Calculated properties

ωB97X-D3(BJ) gives the reactant complex of the gas-phase oxygen transfer RhCl3 + N2O → RhOCl3 + N2 (in the singlet electronic state) a sum of Hirshfeld charges on the atoms of the first reactant of -0.14 e.